DFT results

r2SCAN+rVV10//rev-vdW-DF2 run on the reaction N2H4* → 2 NH2* on Rh(111) precovered with 1.3 hfac per nm², 1.57 nm² cell, hfac: hexafluoroacetylacetonate (remark: not checked against measurements; the slab's lower magnetic state isn't used) finished: reaction energy for separately adsorbed reactants and products = -1.28 eV
rev-vdW-DF2//r2SCAN+rVV10 run on amorphous Si2N2O terminated with 1.7 NH2, 3.4 OH and 3.4 NH groups per nm², etch step (*NH)2(*O)Si(OH) + HF(g) + NH3(g) → (*NH)2(*O)SiF + H2O(g) + NH3(g) (HF replacing OH, with NH3 as the proton's relay), site: Si, initial bonds: O 1.62 Å, O 1.66 Å, N 1.70 Å, N 1.73 Å, bond broken: 1.62 Å, cell area: 1.18 nm² (remark: not checked against measurements; its edge-sharing tetrahedra may be unusually reactive; one patch of a glass that a learned potential made; one site of one small amorphous model; the surface is metastable, as it has a lower form) finished: relative energy of the separated products (separated reactants = 0) = -0.25 eV, energy of the adsorbed products relative to the separated reactants = -0.98 eV, total desorption energy of the two gaseous products = 0.74 eV
r2SCAN+rVV10//rev-vdW-DF2 run on surface step CH2CHCH* + O* → CHCHCH* + OH* on the (100) face of iridium (remark: not checked against measurements) finished: reaction energy for separately adsorbed reactants and products = -0.64 eV
r2SCAN+rVV10//rev-vdW-DF2 run on CH3CCH(ads) → CH2CCH(ads) + H(ads) on RuAl(110) with mixed Al/Ru termination (remark: not checked against measurements; the slab's lower magnetic state isn't used) finished: reaction energy for separately adsorbed reactants and products = 0.26 eV